Computed values

Q: What does r²SCAN+rVV10 with HSE06 band edges give for TeO2 on BiOBr?
A: The electron barrier from the lower sheet into the upper is 1.91 eV.

Q: What does r²SCAN+rVV10 with HSE06 band edges give for LaOBr/HfSe2 bilayer?
A: The electron barrier from the lower sheet into the upper is 2.39 eV.